Simulation summary

gaseous Sn(CH3CH2O)Cl3
functional: ωB97X-D3(BJ)
μ$_{tot}$: 2.18 D

amorphous Ga-Zn-O with Ga:Zn = 5:1, O atom (bonded to 2 Ga and 1 Zn at 1.83 to 2.06 Å), no defects, quench #6
functional: r2SCAN with semicore states
remark: such values missed their lab check; a learned potential made the glass
¹⁷O quadrupole coupling constant (C_Q): -3.82 MHz

dissociation of adsorbed Al(CH$_3$)$_3$F into Al(CH$_3$)$_3$* and F* on Al-terminated ZrAl$_3$(110) (D0₂₃ structure)
functional: RPBE//rev-vdW-DF2
activation energy from the adsorbed reactant: 1.26 eV

amorphous In-Ga-Zn oxide (In:Ga:Zn = 1:2:1), O atom (of a hydroxyl; neighbours Ga at 1.89 Å (which has 5 O), Ga at 2.05 Å (5 O); H at 1.001 Å; 1.0 Å from the defect) at interstitial H (charge +1; as a hydroxyl; nearest metals Ga at 2.4 Å, Ga at 2.4 Å, Zn at 2.6 Å, Zn at 2.7 Å and In at 2.8 Å)
functional: r2SCAN ΔSCF
remark: a learned potential made the glass; without the cell's charged background, about 0.2 eV higher per unit of positive charge
ΔBE(O 1s) relative to the O mean in the defect-free film: 1.23 eV

the gas-phase addition Mo((CH3)3CN)2Cl2 + HI → Mo((CH3)3CNH)((CH3)3CN)Cl2I
functional: PW6B95-D3(BJ)//ωB97X-D3(BJ)
remark: not checked against measurements
singlet TS enthalpy relative to isolated reactants (T = 298 K): 4.4 kJ mol⁻¹

clean platinum (111) surface, ordered monolayer of the carboxylic acid C13H26O2 (R-COOH → RCOO* + ½ H2, R = dodecyl), areal density 4.28 nm⁻², 2-molecule supercell
functional: rev-vdW-DF2
N$_{gauche}$ in the tails: 0 per cell
average number of molecule–surface bonds: 2 per molecule
mean bond length between adsorbate O and surface Pt: 2.12 Å

surface-bound AlH$_2$(MeNC(Me)NMe) on Cu(111), Me-amd: N,N'-dimethylacetamidinate
functional: rev-vdW-DF2
remark: this method missed its lab check; some starts fell apart, so it may be short-lived
adsorption energy ΔE$_{ads}$ (exothermic negative): -1.17 eV
ΔE$_f$ [Al(s), CH$_4$(g), NH$_3$(g), H$_2$(g) reference]: 2.93 eV

gas-phase ligand exchange SiH(N(CH$_3$)$_2$)3 + Zn(C$_2$H$_5$)$_2$ ⟶ Si(CH$_2$CH$_3$)(N(CH$_3$)$_2$)3 + ZnH(C$_2$H$_5$)
functional: ωB97X-D3(BJ)
r(Si–C) for the bond formed in the first product: 1.88 Å
Mayer bond index for the Si-C bond formed in the first product: 1.09
Hirshfeld partial charge on the Si atom of the first product: 0.44 e
length of the newly formed Zn–H bond in the second product: 1.54 Å
Zn-H Mayer BO (bond formed, product 2): 0.94
q(Zn) (Hirshfeld, second product): 0.41 e

a-In–Ga–Zn–O with cation ratio In:Ga:Zn = 1:1:4, O atom (bonded to 1 In, 1 Ga and 2 Zn; 3.26 Å from the defect) at an O vacancy (charge 0; the missing O was bonded to 4 Zn; nearest metals Zn at 1.6 Å, Zn at 1.7 Å, Zn at 1.8 Å, Zn at 1.8 Å and Ga at 3.5 Å)
functional: DFT-r2SCAN
remark: not checked against measurements; a learned potential made the glass; with the core hole its sign may differ
ΔE$_B$(O 1s, initial state) with respect to the pristine-film O average: 0.23 eV
O 1s binding energy shift without final-state effects, relative to the same atom in the absence of the defect: -0.05 eV

an extra Ru atom in amorphous GeO2, charge -1, mean over cells' lowest sites
functional: DFT-r2SCAN
remark: a learned potential made the glass
Bader charge of Ru: 0.69 e
total spin moment of the cell: 1 μB

Si nitride Si-N bond cleavage by OH⁻ (Si(NH$_2$)$_3$-NH$_2$ cluster, aqueous phase), 1 additional explicit water molecule(s), etchant 1 mol/L, associative pathway
functional: LC-ωPBE-D3(BJ)/SMD//B3LYP-D4
remark: this method missed its lab check; with so few waters the separated reactants lie too high, so the etchant seems too reactive
Gibbs free energy change at 25 °C from the separated reactants to transition state 1 (Si-O bond-forming step): 70.2 kJ mol⁻¹
ΔG for forming the first intermediate, an adduct, from the separate reactants at 25 °C: 39.4 kJ mol⁻¹
Gibbs free energy of the second intermediate (adduct) relative to the separated reactants at 25 °C: 26.1 kJ mol⁻¹
Gibbs free energy of the third intermediate (adduct) relative to the separated reactants at 25 °C: 25.1 kJ mol⁻¹
relative Gibbs energy of TS3 (Si-N scission, 25 °C, separated reactants = 0): 37.9 kJ mol⁻¹
Gibbs free energy of the product complex relative to the separated reactants at 25 °C: -26.4 kJ mol⁻¹

cyclo[CCH$_2$CH$_2$CHCHCH$_2$CH$_2$CH] on Ir(111) + 3.9 N/nm², supercell area of 1.03 nm²
functional: rev-vdW-DF2
remark: the layer rearranges into a higher form than its reference, and a lower one may exist
net atoms-in-molecules (AIM) charge of the adsorbate: -0.17 e
change in work function due to adsorption: -1.17 eV
highest harmonic wavenumber of the adsorbate: 2986 cm-1